Calculated properties

With r2SCAN with half a core hole, we obtain for an O atom (neighbours Zn at 2.04 Å (which has 4 O), In at 2.12 Å (5 O), In at 2.16 Å (6 O), In at 2.25 Å (6 O)) in amorphous indium zinc oxide with an atomic In:Zn ratio of 1:2 (pristine, quenched model 1, 1 eV broadening, energies calibrated against the measured ZnO peak) (remark: such values missed their lab check; a learned potential made the glass) an onset of the O K-edge absorption (where the cross-section reaches 0.25 Mb) of 531.51 eV, a centroid of the O K-edge absorption (over 528 to 548 eV) of 538.40 eV, a peak energy of the O K-edge absorption (1st of 2 peaks) of 534.7 eV and a peak energy of the O K-edge absorption (2nd of 2 peaks) of 538.1 eV. Calculations on an O atom (of a hydroxyl; neighbours Ga at 1.98 Å (which has 5 O), Zn at 2.08 Å (5 O), Zn at 2.25 Å (5 O); H at 0.983 Å; 0.98 Å from the defect) at interstitial H (charge +1; as a hydroxyl; nearest metals Zn at 2.5 Å, Ga at 2.5 Å, Zn at 2.5 Å, Zn at 2.6 Å and Ga at 2.8 Å) in amorphous gallium zinc oxide with an atomic Ga:Zn ratio of 1:1 (1 eV broadening, energies calibrated against the measured ZnO peak) with r2SCAN with a full core hole (remark: such values missed their lab check; a learned potential made the glass; includes a lasting rearrangement of the glass) yield an onset of the O K-edge absorption (where the cross-section reaches 0.25 Mb) of 533.78 eV, a centroid of the O K-edge absorption (over 528 to 548 eV) of 539.51 eV, a peak energy of the O K-edge absorption (1st of 2 peaks) of 535.5 eV and a peak energy of the O K-edge absorption (2nd of 2 peaks) of 538.7 eV. Calculations on an O atom (neighbours In at 2.01 Å (which has 5 O), In at 2.09 Å (6 O), In at 2.11 Å (6 O)) in amorphous InGaZnO4 of low density (4.75 g/cm³) (defect-free, quenched sample 6, 1 eV broadening, energy scale calibrated to ZnO's measured peak) with r2SCAN with a full core hole (remark: such values missed their lab check; a learned potential made the glass) yield an onset of the O K-edge absorption (where the cross-section reaches 0.25 Mb) of 531.54 eV, a centroid of the O K-edge absorption (over 528 to 548 eV) of 538.17 eV, a peak energy of the O K-edge absorption (1st of 2 peaks) of 533.6 eV and a peak energy of the O K-edge absorption (2nd of 2 peaks) of 537.9 eV. Calculations on an O atom (neighbours Zn at 2.02 Å (which has 4 O), Zn at 2.06 Å (4 O), Zn at 2.07 Å (4 O), Zn at 2.11 Å (4 O), Zn at 2.16 Å (5 O)) in amorphous In-Zn oxide (In:Zn = 1:5) (defect-free, quenched sample 5, 1 eV broadening, energy scale calibrated to ZnO's measured peak) with r2SCAN with half a core hole (remark: such values missed their lab check; a learned potential made the glass) yield an onset of the O K-edge absorption (where the cross-section reaches 0.25 Mb) of 532.24 eV, a centroid of the O K-edge absorption (over 528 to 548 eV) of 538.55 eV, a peak energy of the O K-edge absorption (1st of 2 peaks) of 535.6 eV and a peak energy of the O K-edge absorption (2nd of 2 peaks) of 544.5 eV. With r2SCAN with half a core hole, we obtain for an O atom (neighbours In at 2.05 Å (which has 5 O), In at 2.13 Å (6 O), In at 2.17 Å (6 O)) in amorphous indium gallium oxide with an atomic In:Ga ratio of 2:1 (pristine, quenched model 6, 1 eV broadening, energies calibrated against the measured ZnO peak) (remark: such values missed their lab check; a learned potential made the glass) an onset of the O K-edge absorption (where the cross-section reaches 0.25 Mb) of 531.24 eV, a centroid of the O K-edge absorption (over 528 to 548 eV) of 538.19 eV, a peak energy of the O K-edge absorption (1st of 2 peaks) of 533.6 eV and a peak energy of the O K-edge absorption (2nd of 2 peaks) of 538.9 eV. Calculations on an O atom (neighbours Ga at 1.88 Å (which has 4 O), Ga at 1.94 Å (4 O), In at 2.23 Å (6 O), In at 2.31 Å (6 O)) in amorphous indium gallium oxide with an atomic In:Ga ratio of 1:2 (pristine, quenched model 3, 1 eV broadening, energies calibrated against the measured ZnO peak) with LAK with a full core hole on r2SCAN geometries (remark: such values missed their lab check; a learned potential made the glass) yield an onset of the O K-edge absorption (where the cross-section reaches 0.25 Mb) of 533.03 eV, a centroid of the O K-edge absorption (over 528 to 548 eV) of 538.45 eV, a peak energy of the O K-edge absorption (1st of 2 peaks) of 534.5 eV and a peak energy of the O K-edge absorption (2nd of 2 peaks) of 537.2 eV. Calculations on an O atom (of a hydroxyl; neighbours Ga at 1.92 Å (which has 4 O), Ga at 1.94 Å (5 O); H at 0.990 Å; 0.99 Å from the defect) at interstitial H (charge +1; as a hydroxyl; nearest metals Ga at 2.4 Å, Ga at 2.4 Å, Ga at 2.6 Å, Ga at 2.9 Å and Ga at 2.9 Å) in amorphous Ga-Zn oxide (Ga:Zn = 2:1) (1 eV broadening, energy scale calibrated to ZnO's measured peak) with r2SCAN with a full core hole (remark: such values missed their lab check; a learned potential made the glass; includes a lasting rearrangement of the glass) yield an onset of the O K-edge absorption (where the cross-section reaches 0.25 Mb) of 534.24 eV, a centroid of the O K-edge absorption (over 528 to 548 eV) of 539.60 eV, a peak energy of the O K-edge absorption (1st of 2 peaks) of 536.3 eV and a peak energy of the O K-edge absorption (2nd of 2 peaks) of 538.8 eV.